First-principles data

HSE gives potassium thiogallate (KGaS2) (#15) a calculated band gap of 4.24 eV.
HSE predicts that Cu2ICl (#122) has a calculated band gap of 2.58 eV.
r²SCAN gives CsBaRhH6 (#216) a calculated band gap of 3.07 eV.
HSE gives MgGe2As2S2 (#166) a calculated band gap of 1.68 eV.
HSE gives NaSb3O4Cl2 (#38) a calculated band gap of 2.85 eV.
DD-r2SCANH with spin-orbit coupling gives Ba3W2O9 (#167) a calculated band gap of 6.08 eV.
HSE predicts that NaBiTeS (R3m) has a calculated band gap of 2.03 eV.
HSE predicts that NaCuTe (Pnma) has a calculated band gap of 1.60 eV.